Sc-doped wurtzite GaN with Sc on 4.17% of cation sites, zero stress, one Ga<sub>46</sub>Sc<sub>2</sub>N<sub>48</sub> special quasirandom structure (SQS)
functional: DFT-HSE06
remark: not checked against measurements
k<sub>t</sub>^2: 2.0 %

wurtzite GaN with Zr on 12.5% of the cation sites and compensating vacancies on 4.17% of the cation sites, stress-free, one quasi-random Ga40Zr6N48 cell
functional: DFT-r2SCAN
remark: not checked against measurements
k<sub>t</sub>^2: 5.1 %

Gd-doped wurtzite AlN with Gd on 41.7% of cation sites, zero stress, one Al<sub>28</sub>Gd<sub>20</sub>N<sub>48</sub> special quasirandom structure (SQS)
functional: r²SCAN+rVV10
remark: this method missed its lab check
k<sub>t</sub>^2: 12.0 %

O-doped wurtzite Al<sub>0.75</sub>Sc<sub>0.25</sub>N with O on 6.25% of anion sites and charge-compensating vacancies on 2.08% of cation sites, (0001) epitaxial film, -1% biaxial strain, alloy modeled by one Al<sub>35</sub>Sc<sub>12</sub>N<sub>45</sub>O<sub>3</sub> SQS
functional: DFT-r2SCAN
remark: the same calculation in r2SCAN+rVV10 missed its lab check
k<sub>t</sub>^2: 10.0 %